Simulation summary

Task: estimate the r²SCAN result for a neutral Ta vacancy in TaTi₃Si₂Ge₂ (Pmmm, no. 47) (32-atom cell, from the pure elements) (remark: doubtful: it includes the strain energy of another functional's geometry).
Answer: formation energy 1.21 eV

Q: What does HSE06@PBE give for the (112̄0) Mg₂PCl surface (P3m1, no. 156) (5.9 Å film)?
A: The calculated lowest direct band-gap energy E_dir is 1.888 eV.